## PdScTe (space group Pnma), (102) surface
DFT-r2SCAN results
remark: perhaps lowered by a distortion
surface energy: 0.20 J/m²

## scandium zirconium nitride (Sc3ZrN3) (space group #217)
DFT-r2SCAN results
root-mean-square Fermi velocity: 2.48 10⁵ m/s
plasma frequency along a: 1.97 eV
plasma frequency along b: 1.97 eV
plasma frequency along c: 1.97 eV

## IrSiS (space group #14)
DFT-HSE06 results
computed band gap: 1.87 eV

## Cu3NiO4 (space group C2/m), temperature: 300
DFT-HSE06 results
share of the heat-carrying phonons' scattering that is by four-phonon collisions at 300 K by the Boltzmann equation in HSE06: 6.7 %
free path beyond which half of the heat is carried at 300 K by the Boltzmann equation in HSE06: 130.9 nm
rise in the lattice thermal conductivity in HSE06 at 300 K with one isotope of each element: 3.9 %

## Cu3In (space group P63/mmc)
r2SCAN+rVV10 results
formation energy: -0.02 eV per atom

## BaSr2PbTe4 (space group Pmmm)
DFT-HSE06 results
computed band gap: 2.21 eV

## CdCu2SiS4 (space group #31)
DFT-HSE06 results
formation energy: -0.66 eV per atom

## scandium tantalate (space group #119)
DD-RSH-CAM with spin-orbit coupling results
computed band gap: 5.50 eV

## intermetallic U8TiMo2Ru (100) (space group #47)
DFT (LDA) results
surface energy: 2.62 J/m²

## yttrium tantalum oxide (YTa3O9) (space group #11)
DFT-r2SCAN results
shear modulus: 93 GPa
Young's modulus: 231 GPa

## AlCu2BSe4 (space group #82)
DFT-r2SCAN results
volume: 19.2 Å³ per atom

## Zr2Al4C5 (space group R-3m)
vdW-DF-cx results
formation energy: -0.46 eV per atom

## ordered Mg0.5Cd0.5SnP2 (space group #82)
DFT-HSE06 results
computed least direct gap: 1.67 eV

## dysprosium oxysulfide (space group #164), temperature: 300
Boltzmann equation in the hybrid HSE06 results
mean lattice thermal conductivity at 300 K by the Boltzmann equation in HSE06: 14.47 W/(m K)
lattice thermal conductivity in its worst direction at 300 K by the Boltzmann equation in HSE06: 10.78 W/(m K)
ratio of the best direction's lattice thermal conductivity to the worst's at 300 K by the Boltzmann equation in HSE06: 1.51
mean width of the phonons, as a share of their frequency, at 300 K by the Boltzmann equation in HSE06: 1.10 %
share of the lattice thermal conductivity that is tunnelling between modes at 300 K by the Boltzmann equation in HSE06: 1.00 %

## zirconium tin oxide (ZrSnO4) (space group #13)
Boltzmann equation in r2SCAN results
share of the lattice thermal conductivity that is tunnelling between modes at 300 K by the Boltzmann equation in r2SCAN: 2.93 %
ratio of the best direction's lattice thermal conductivity to the worst's at 300 K by the Boltzmann equation in r2SCAN: 1.40
lattice thermal conductivity in its worst direction at 300 K by the Boltzmann equation in r2SCAN: 10.29 W/(m K)
mean width of the phonons, as a share of their frequency, at 300 K by the Boltzmann equation in r2SCAN: 1.33 %
mean lattice thermal conductivity in r2SCAN at 300 K: 12.8 W/(m K)

## ZrTi2GeN (space group Cmcm)
DFT-PBEsol results
shear modulus: 104 GPa
Young's modulus: 260 GPa